Calculated properties

interstitial H near the amorphous SiO2/β-Ga2O3(010) interface, 1.6 Å from interface 2 in a-SiO2, bonded to 1 O for q = +1 and to 1 Ga for q = -1 by HSE06 (remark: one site in one model; includes a wider rearrangement of the stack; its depth differs with its charge; this method missed its lab check; includes rebonding) → total mass-weighted displacement, +1/-1 14.9 amu^½ Å
4H-SiC [P63mc, no. 186], nearest-neighbor Vac_Si–Al_Si pair, hk configuration on Si sites, total magnetic moment 3 μ_B for q = -2 and 2 μ_B for q = -3 by DD-r2SCAN (remark: the spin is unsure; the pair isn't bound at some charges) → offset ΔQ of the potential energy curve minima for charge states -2 and -3 0.79 amu^½ Å, largest atomic displacement between the -2 and -3 charge states 0.06 Å
HfZrO4 [Pc], Ta on Hf's site next to interstitial H, net spin 1 μB at charge -1 and 0 μB at charge -2, in a metastable form at charge -1 by HISS → offset ΔQ of the potential energy curve minima for charge states -1 and -2 4.86 amu^½ Å, largest atomic displacement between the -1 and -2 charge states 0.45 Å
quartz (SiO2) [P3221, no. 154], nearest-neighbor F_i–Hf_Si pair, spin-polarized, total moment 0 μB at charge state +1 and 1 μB at charge state 0, not the lowest-energy structure but a metastable one at charge state 0 by HSE06 (remark: it has rearranged away from the named sites; the same atoms are lower as another defect) → offset ΔQ of the potential energy curve minima for charge states +1 and 0 19.25 amu^½ Å, largest atomic displacement between the +1 and 0 charge states 1.35 Å
HfSiO4 [I41/amd], Cu on Hf's site, net spin 2 μB at charge -1 and 1 μB at charge -2 by r²SCAN → offset ΔQ of the potential energy curve minima for charge states -1 and -2 2.73 amu^½ Å, largest atomic displacement between the -1 and -2 charge states 0.27 Å
m-HfO2, nearest-neighbor H_i–Nb_Hf pair, spin-polarized, total moment 1 μB at charge state +1 and 0 μB at charge state 0, not the lowest-energy structure but a metastable one at charge state +1 by r²SCAN → offset ΔQ of the potential energy curve minima for charge states +1 and 0 4.80 amu^½ Å, largest atomic displacement between the +1 and 0 charge states 1.10 Å
alpha-Al2O3 [R-3c], vanadium (V, which isn't a vacancy) on Al's site, net spin 0 μB at charge +2 and 1 μB at charge +1 by HISS → offset ΔQ of the potential energy curve minima for charge states +2 and +1 1.31 amu^½ Å, largest atomic displacement between the +2 and +1 charge states 0.13 Å
cassiterite (SnO2), Rh_Sn, M_tot = 1 μ_B at q = 0, M_tot = 0 μ_B at q = -1 by HSE06 → offset ΔQ of the potential energy curve minima for charge states 0 and -1 0.99 amu^½ Å, largest atomic displacement between the 0 and -1 charge states 0.07 Å
zinc-blende GaP [F-43m, no. 216], P_i, M_tot = 1 μ_B at q = 0, M_tot = 0 μ_B at q = -1 by HISS → offset ΔQ of the potential energy curve minima for charge states 0 and -1 7.22 amu^½ Å, largest atomic displacement between the 0 and -1 charge states 0.49 Å
wurtzite AlN [P63mc, no. 186], nearest-neighbor Vac_N–Vac_Al pair, M_tot = 1 μ_B at q = -1, M_tot = 0 μ_B at q = -2 by HISS → offset ΔQ of the potential energy curve minima for charge states -1 and -2 2.28 amu^½ Å, largest atomic displacement between the -1 and -2 charge states 0.31 Å
Si2N2O [Cmc21], Bi on Si's site, net spin 0 μB at charge -1 and 1 μB at charge -2 by HSE06 (remark: it has rearranged away from the named sites; one charge is never the lowest (negative U)) → offset ΔQ of the potential energy curve minima for charge states -1 and -2 6.08 amu^½ Å, largest atomic displacement between the -1 and -2 charge states 0.38 Å
O vacancy near the interface of an amorphous Al2O3 layer on a WSe2 monolayer, 3-coordinated site (all Al) in amorphous Al2O3, 4.8 Å away from interface 1 by HSE06+D3(BJ) (remark: one site in one model; includes a wider rearrangement of the stack; a lower structure may be missing; this method missed its lab check; includes rebonding) → total mass-weighted displacement, +2/0 18.5 amu^½ Å
interstitial oxygen near the interface between amorphous HfO2 and the underlying amorphous Al2O3, distance to interface 2 = 4.4 Å, in a-HfO2, local coordination 1 Hf + 2 O at q = +2, 3 Hf at q = -2 by HSE06 (remark: one site in one model; not converged with the cell's size; this method missed its lab check; includes rebonding) → total mass-weighted displacement, 0/-2 25.5 amu^½ Å
wurtzite GaN [P63mc, no. 186], nearest-neighbor Zn_Ga–Li_Ga pair, M_tot = 1 μ_B at q = -2, M_tot = 0 μ_B at q = -3 by DD-r2SCAN (remark: the pair isn't bound at some charges) → offset ΔQ of the potential energy curve minima for charge states -2 and -3 1.79 amu^½ Å, largest atomic displacement between the -2 and -3 charge states 0.16 Å
diamond-cubic Ge [Fd-3m], Si on Ge's site next to a vacancy of Ge, net spin 2 μB at charge -2 and 1 μB at charge -3 by DD-r2SCAN (remark: the spin is unsure; the pair isn't bound at some charges; depends on the cell's size) → offset ΔQ of the potential energy curve minima for charge states -2 and -3 2.18 amu^½ Å, largest atomic displacement between the -2 and -3 charge states 0.13 Å
zinc-blende CdTe [F-43m], Ti on Cd's site, net spin 1 μB at charge +1 and 2 μB at charge 0 by HSE06 → offset ΔQ of the potential energy curve minima for charge states +1 and 0 3.06 amu^½ Å, largest atomic displacement between the +1 and 0 charge states 0.10 Å
InGaZnO4 [P2/m, no. 10], nearest-neighbor Vac_Zn–W_In pair, ordered cation arrangement, at the In site with 6 O nearest neighbours, mean distance 2.19 Å, net magnetization 1 μB in charge state +2 and 0 μB in charge state +1 by HISS → offset ΔQ of the potential energy curve minima for charge states +2 and +1 4.52 amu^½ Å, largest atomic displacement between the +2 and +1 charge states 0.33 Å
interstitial O near the interface of SiO2 on 4H-SiC(11-20), 1.4 Å into the 4H-SiC from interface 1, bonded to 2 Si at charge +2, bonded to 3 Si at charge -2 by HSE06 (remark: one site in one model; one charge is only metastable; includes a wider rearrangement of the stack; its rebonding leaves an atom further out short of a bond; the defect moves or rebonds away from this site; this method missed its lab check) → total mass-weighted displacement, +2/+1 1.5 amu^½ Å
Cu2O [Pn-3m, no. 224], Cl_O, M_tot = 0 μ_B at q = +1, M_tot = 1 μ_B at q = 0 by HISS (remark: it has rearranged away from the named sites; one charge is never the lowest (negative U)) → offset ΔQ of the potential energy curve minima for charge states +1 and 0 15.84 amu^½ Å, largest atomic displacement between the +1 and 0 charge states 1.10 Å
cubic ZnS, Vac_Zn, M_tot = 1 μ_B at q = +1, M_tot = 0 μ_B at q = 0 by HSE06 → offset ΔQ of the potential energy curve minima for charge states +1 and 0 3.28 amu^½ Å, largest atomic displacement between the +1 and 0 charge states 0.26 Å
diamond cubic Si [Fd-3m], Ge on Si's site next to Zn on Si's site, net spin 2 μB at charge 0 and 1 μB at charge -1 by r²SCAN (remark: the spin is unsure; depends on the cell's size) → offset ΔQ of the potential energy curve minima for charge states 0 and -1 1.03 amu^½ Å, largest atomic displacement between the 0 and -1 charge states 0.06 Å
β-Ga2O3, nearest-neighbor Vac_O–Zr_Ga pair, with the Ga site 6-coordinated by O (⟨d⟩ = 2.00 Å) and the O site 3-coordinated by Ga (⟨d⟩ = 1.87 Å), net spin moment 0 μ_B at q = +1, 1 μ_B at q = 0 by HISS (remark: the pair isn't bound at some charges) → offset ΔQ of the potential energy curve minima for charge states +1 and 0 4.13 amu^½ Å, largest atomic displacement between the +1 and 0 charge states 0.33 Å
zinc-blende SiGe [F-43m], Au on Si's site, an ordered alloy, net spin 0 μB at charge -1 and 1 μB at charge -2 by HSE06 (remark: the spin is unsure; the same atoms are lower as another defect) → offset ΔQ of the potential energy curve minima for charge states -1 and -2 2.02 amu^½ Å, largest atomic displacement between the -1 and -2 charge states 0.08 Å
wurtzite BeO [P63mc, no. 186], Li_Be, M_tot = 1 μ_B at q = 0, M_tot = 0 μ_B at q = -1 by DD-r2SCAN → offset ΔQ of the potential energy curve minima for charge states 0 and -1 1.17 amu^½ Å, largest atomic displacement between the 0 and -1 charge states 0.26 Å
rhombohedral LaAlO3, Vac_La, M_tot = 2 μ_B at q = -1, M_tot = 1 μ_B at q = -2 by HSE06 → offset ΔQ of the potential energy curve minima for charge states -1 and -2 3.98 amu^½ Å, largest atomic displacement between the -1 and -2 charge states 0.23 Å
hexagonal La2O3 [P-3m1, no. 164], Hf_La, spin-polarized, total moment 0 μB at charge state +1 and 1 μB at charge state 0, not the lowest-energy structure but a metastable one at charge state +1 by DD-r2SCAN (remark: a lower state was found; one charge is never the lowest (negative U)) → offset ΔQ of the potential energy curve minima for charge states +1 and 0 2.87 amu^½ Å, largest atomic displacement between the +1 and 0 charge states 0.11 Å
ZB InP, Cu_In, M_tot = 2 μ_B at q = 0, M_tot = 1 μ_B at q = -1 by r²SCAN → offset ΔQ of the potential energy curve minima for charge states 0 and -1 1.58 amu^½ Å, largest atomic displacement between the 0 and -1 charge states 0.06 Å
h-BN [P63/mmc], vacancy of B, net spin 1 μB at charge 0 and 2 μB at charge -1 by HISS (remark: may be a broken-symmetry spin state) → offset ΔQ of the potential energy curve minima for charge states 0 and -1 0.81 amu^½ Å, largest atomic displacement between the 0 and -1 charge states 0.10 Å
C [Fd-3m, no. 227], Li_C, M_tot = 3 μ_B at q = 0, M_tot = 2 μ_B at q = -1 by HSE06 (remark: the spin is unsure) → offset ΔQ of the potential energy curve minima for charge states 0 and -1 0.43 amu^½ Å, largest atomic displacement between the 0 and -1 charge states 0.07 Å
interstitial H close to the interface of HfO2 on the Ga-terminated (001) surface of GaAs, 2.5 Å into the GaAs from interface 2, the lower cation-terminated (001) face of GaAs against HfO2, bonded to 1 As at charge +1, bonded to 1 Ga at charge -1 by HSE06 (remark: one site in one model; this method missed its lab check; includes rebonding) → total mass-weighted displacement, +1/-1 13.0 amu^½ Å
interstitial oxygen near the interface between amorphous Al2O3 and the underlying amorphous In3GaZn2O8, 2.4 Å into amorphous In3GaZn2O8 from interface 1, bonded to 2 Ga + 1 O at charge +2 and to 2 Ga + 1 Zn at charge -2 by HSE06 (remark: one site in one model; the glass itself may hold the carrier; the defect moves or rebonds away from this site; not converged with the cell's size; this method missed its lab check; includes rebonding) → total mass-weighted displacement, +2/+1 23.0 amu^½ Å
interstitial H near the interfaces of the Si(001)/SiO2/Hf0.5Zr0.5O2 stack, 0.7 Å into the amorphous SiO2 from interface 2, the first interface of SiO2 with Hf0.5Zr0.5O2, bonded to 1 O at charge +1, bonded to 1 Hf + 1 Zr at charge -1 by HSE06 (remark: one site in one model; one charge is only metastable; the H stays a proton, with its electrons on the stack's own atoms; its depth differs with its charge; this method missed its lab check; includes rebonding) → total mass-weighted displacement, 0/-1 9.8 amu^½ Å